Computed values

1. LaPtIn (P-62m), r2SCAN structure: r2SCAN product of bulk resistivity and electron mean free path for current along a, with constant mean free path 23.7 ×10⁻¹⁶ Ω m², product of bulk resistivity and electron mean free path for current along c, with constant mean free path 13.1 ×10⁻¹⁶ Ω m², ρλ product (constant mean free path, from the direction-averaged conductivity) 18.7 ×10⁻¹⁶ Ω m²
2. alpha-quartz SiO2 (No. 154), Hf at the Si position next to an O self-interstitial, charge 0, atom: Hf with 5 O at 1.92 to 2.14 Å, part of the defect: PBEsol ΔSCF on r2SCAN geometries (remark: such values missed their lab check, which had only other elements; the frozen core may make Hf's shifts 10 to 20% too large) Hf 4f XPS chemical shift vs. Hf on the Si site (q = 0) 0.11 eV
3. dissociation of Mo(NH2)Br3* into MoBr3* and NH2* on Mo/N-terminated β-Mo2N(001): harmonic transition-state theory on optB88-vdW//rev-vdW-DF2 (remark: the same calculation in rev-vdW-DF2 missed its lab check on barriers; a reactant or product has no intact minimum; further bonds break past the saddle) 200 °C forward rate constant, log10(k/s⁻¹) 2.6, 300 °C forward rate constant, log10(k/s⁻¹) 4.4, 400 °C forward rate constant, log10(k/s⁻¹) 5.7
4. gaseous PI3⁺, doublet, cation of: phosphorus triiodide: ωB97X-D3(BJ) P–I distance (center to ligand) 2.327 angstrom, bond angle ∠(I–P–I) 113 degrees
5. neutral Co atom interacting with a neutral Zr atom in vacuum, lowest-energy electronic solution found, head-on encounter, energy as ECM: scalar-relativistic CCSD(T) (remark: not checked against measurements; less sure, as one determinant describes the pair poorly) distance of closest approach r0 at E = 30 eV 1.211 angstrom, distance of closest approach r0 at E = 100 eV 0.994 angstrom
6. Si-I, substitutional In atom next to a Si self-interstitial, lowest-energy configuration for each charge state: r2SCAN lowest eigenvalue of the elastic dipole tensor in charge state 0 (positive for lattice expansion) 9.5 eV, middle principal value of the elastic dipole tensor Pij at q = 0 (positive = expands the crystal) 9.9 eV, elastic dipole tensor, max. principal value (q = 0, > 0 for expansion) 16.8 eV
7. h-BN, Cu at the B position: r2SCAN+rVV10 with HSE06 band edges (remark: such peaks were too low in GaN; this method missed its lab check on levels) emission peak energy for radiative hole capture in charge state -1 2.72 eV
8. non-crystalline ZrO2, one Ne atom: transition-state theory on PBE0-D3(BJ) on r2SCAN+rVV10 geometries (remark: not checked against measurements; a learned potential made the glass; uncertain by an order of magnitude or more; a real film may be far more permeable) 5-cell median of log₁₀ permeability at 25 °C in the dilute limit, with permeability in mol·m/(m²·s·Pa) -66.5, 5-cell median of log₁₀ permeability at 200 °C in the dilute limit, with permeability in mol·m/(m²·s·Pa) -47.0, 5-cell median of log₁₀ permeability at 400 °C in the dilute limit, with permeability in mol·m/(m²·s·Pa) -37.2
9. gas-phase reaction BiCl2(OiPr) → BiCl2 + OiPr: a collision-limit estimate on CCSD(T)//PBE0-D3(BJ) (remark: not checked against measurements) common logarithm of an upper bound on the high-pressure-limit rate constant in s⁻¹ at 200 °C -10.4, common logarithm of an upper bound on the high-pressure-limit rate constant in s⁻¹ at 300 °C -5.1, common logarithm of an upper bound on the high-pressure-limit rate constant in s⁻¹ at 400 °C -1.4
10. gaseous TiCl4(PH3), name: tetrachloro(phosphine)titanium: ωB97X-D3(BJ) largest Cl–Ti–P bond angle 180 degrees
11. the gas-phase dissociative electron attachment e⁻ + SbHCl2 → SbHCl⁻ + Cl: B2GP-PLYP-D3(BJ)//ωB97X-D3(BJ) (remark: not checked against measurements) minimum energy thermochemically required for the reaction at 0 K 1.67 eV
12. sphalerite-type AlN with 4.17% Ca occupancy of the cation sites and 4.17% O occupancy of the anion sites, stress-free, Al46Ca2N46O2 SQS supercell, one configuration: r2SCAN+rVV10 effective coordination of O atoms 3.5, mean bond distance of O to its bonded neighbours 1.900 angstrom
13. Ru(0001) slab with an ordered (2×2) overlayer of O adatoms in threefold hcp positions (¼ monolayer), surface Ru atom (bonded to 9 Ru, and to O of the adsorbate; 1.2 Å below the adsorbate-free surface's top heavy atom) beside intact adsorbed H2O, at a coverage of 0.99/nm²: r2SCAN on r2SCAN+rVV10 geometries atoms-in-molecules (AIM) charge on Ru in the ground state 0.14 e, final-state Bader charge of Ru, including the core-hole charge -0.16 e
14. Ge(001)-2x1:Cl, reaction SiH3(g) + Cl* → SiH3Cl(g) (abstraction by a radical) at a surface Ge atom, 2.56 nm² slab cell: RPBE//r2SCAN+rVV10 (remark: not checked against measurements; an electron probably moves on adsorption; the surface has already gained unpaired spins) adsorption energy before reaction (negative if bound) -0.15 eV
15. Si–Si backbond cleavage by aqueous OH⁻ at SiF-Si in the H-terminated Si9 dimer cluster model of Si(100), associative pathway, 3 additional explicit waters, etchant concentration 1 mol/L: ωB97M-V/SMD//B3LYP-D4 (remark: this method missed its lab check) G(product complex) − G(separated reactants) at 25 °C -113.8 kJ/mol
16. monoclinic HfO2, C at the O position next to C at the O position, lowest-energy configuration for each charge state: DD-r2SCAN (remark: its two charges lie on unlike sites or axes; not checked against measurements) trap level Et − Ev (+1/0) 4.25 eV, pressure coefficient of the (+1/0) charge transition level with respect to the valence band edge 41 meV/GPa, pressure coefficient of the energy separation from the (+1/0) level up to the CBM -33 meV/GPa
17. HCl on an AlN(0001) slab with NH2 on three out of four top Al atoms and NH3 on the others, molecular adsorption, coverage 1.00 nm⁻²: RPA@PBEsol//r2SCAN+rVV10 (remark: not checked against measurements; the slab has an unscreened polarization field; at best metastable, as a reacted form is lower in r2SCAN+rVV10) E_slab+ads − E_slab − E_ads,free -0.08 eV
18. reaction Ru(chd)* → Ru* + chd* on Al-terminated RuAl(100), chd: 1,3-cyclohexadiene: optB88-vdW//rev-vdW-DF2 (remark: this method puts whole depositions too far uphill) ΔE_rxn (species adsorbed separately) 0.73 eV
19. zircon-type ZrSiO4, Si monovacancy, charge -1, spin 1/2, about C1 symmetry, nucleus: O with 1 Si at 1.63 Å and 2 Zr at 2.17 to 2.23 Å, 2.67 Å from the atom with the most spin: HSE06 (remark: the state is in doubt) ¹⁷O HFC principal value Aii (lowest in magnitude) -3.36 MHz, ¹⁷O A-tensor eigenvalue of intermediate magnitude -3.50 MHz, oxygen-17 hyperfine interaction tensor eigenvalue farthest from zero -13.1 MHz, core correction A1c to the ¹⁷O Fermi-contact hyperfine coupling 2.33 MHz
20. amorphous In-Ga-Zn oxide (In:Ga:Zn = 2:1:1), Ga atom (neighbours O at 1.79, 1.80 and 1.82 Å; nearest metal In at 2.96 Å; 1.85 Å from the defect) at an O vacancy (charge +1; the missing O was bonded to 2 In and 1 Ga; nearest metals Ga at 1.8 Å, In at 2.1 Å, In at 2.4 Å, In at 2.8 Å and Ga at 3.4 Å): HSE06 on r2SCAN geometries (remark: not checked against measurements; a learned potential made the glass; this method's Ga and In couplings were 30 to 70% too small in two measured radicals; the isotropic part lacks core polarization; this form is never the stable one in HSE06) A_iso(⁶⁹Ga) 279 MHz, principal ⁶⁹Ga hyperfine coupling constant of smallest magnitude 239 MHz, intermediate-magnitude ⁶⁹Ga A-tensor principal component 242 MHz, gallium-69 principal hyperfine parameter A of largest magnitude 356 MHz
21. reaction Ir(Me-amd)* + O* → Ir(CH3NC(CH3)NCH2)* + OH* on Ir(111), Me-amd: N,N'-dimethylacetamidinate: r2SCAN+rVV10//rev-vdW-DF2 (remark: the same calculation in rev-vdW-DF2 missed its lab check) transition-state energy relative to the separately adsorbed reactants 1.45 eV
22. low-density non-crystalline InGaZnO4 (mass density 5.53 g/cm³), In atom (bonded to 6 O at 2.11 to 2.30 Å), no defects, quench #2: LAK on r2SCAN geometries (remark: such values missed their lab check, which had only other elements; a learned potential made the glass) indium-115 quadrupolar coupling C_Q -125 MHz
23. a-In–Ga–Zn–O with cation ratio In:Ga:Zn = 1:1:4, O atom (bonded to 2 Ga and 2 Zn; 3.33 Å from the defect) at interstitial H (charge +1; as a hydroxyl; nearest metals Zn at 2.4 Å, Ga at 2.5 Å, Zn at 2.7 Å, Zn at 2.7 Å and Zn at 2.7 Å): r2SCAN (remark: such values missed their lab check; a learned potential made the glass; includes a lasting rearrangement of the glass) ¹⁷O C_Q 2.50 MHz, quadrupolar asymmetry parameter ηQ 0.72
24. wurtzite-structure AlN containing 16.7 at.% magnesium and 8.33 at.% tantalum relative to total cations, (0001) growth plane, 0% biaxial strain, disorder represented by a single quasi-random Al36Mg8Ta4N48 supercell: r2SCAN (remark: not checked against measurements) basal-plane static dielectric constant at fixed strain 8.51, static dielectric constant along c at fixed strain 10.34
25. Ti2N (No. 136), Mn diffusing interstitially: PBEsol on r2SCAN geometries (remark: not checked against measurements) activation energy for migration in the [001] direction 0.28 eV, E_sol of Mn at the highest saddle point (μ_Mn = E_bulk) 3.91 eV
26. 3C-SiC (F-43m), vacancy of C next to a vacancy of Si, 3C polytype, charge 0, spin 1, about C3v symmetry, nucleus: Si with 4 C at 1.83 to 1.91 Å, 1.83 Å from the atom with the most spin, mean of 3 alike: r2SCAN on HSE06 geometries atomic spin population (Voronoi partitioning) 0.001 electrons
27. NiAl (No. 221), solute Cu atoms, rich limits from the elemental reference phases or the onset of spontaneous vacancy formation, neglecting secondary compound phases: PBEsol on r2SCAN geometries (remark: the same calculation in r2SCAN missed its lab check; this route is in doubt) equilibrium Ea for Ni-vacancy-assisted diffusion from the ground-state site, Ni-rich 4.76 eV, equilibrium activation energy for diffusion by the Ni vacancy mechanism, relative to its most stable site (Al-rich limit) 2.67 eV
28. amorphous gallium-zinc oxide (5:1 Ga:Zn), O atom (bonded to 3 Ga; 2.11 Å from the defect) at interstitial H (charge +1; as a hydroxyl; nearest metals Ga at 2.4 Å, Zn at 2.4 Å, Ga at 2.6 Å, Ga at 3.1 Å and Ga at 3.2 Å): HSE06 on r2SCAN geometries (remark: such values missed their lab check; a learned potential made the glass) ¹⁷O C_Q 5.43 MHz
29. electron-impact ion-pair formation from gas-phase SbH2(SH) giving SbH(SH)⁺ and H⁻: B2GP-PLYP-D3(BJ)//ωB97X-D3(BJ) (remark: not checked against measurements) minimum energy thermochemically required for the reaction at 0 K 9.79 eV
30. gas-phase EI fragmentation pathway LaHCl2 + e⁻ → LaCl2 + H⁺ + 2e⁻: r2SCAN-D4//ωB97X-D3(BJ) (remark: not checked against measurements) minimum energy thermochemically required for the reaction at 0 K 16.40 eV
31. gas-phase reaction MoOCl4 + H2O → MoOCl3(OH) + HCl: r2SCAN-D4//PBE0-D3(BJ) (remark: not checked against measurements; the barrier from the reactants' complex may be much higher) one-step enthalpic barrier at 298 K, measured from the isolated reactants 14.5 kJ/mol
32. C (No. 227), substitutional B atom next to the vacancy, lowest-energy configuration for each charge state: DD-r2SCAN trace of the relaxation volume tensor for q = +1, EF at the VBM 1.6 Å3, relaxation volume (charge state +1, electron reservoir at the CBM) 2.4 Å3, biaxial strain coefficient of the formation energy ((001) plane, tensile strain positive) in charge state +1, Fermi energy at the valence-band maximum -83 meV/%, minimum ∂E_form/∂ε over orientations, uniaxial tension along [110] with lateral relaxation, charge state +1, Fermi level at Ev -62 meV/%, maximum strain derivative of the defect formation energy over orientations, uniaxial tension along [110], charge state +1, Fermi level at the VBM -20 meV/%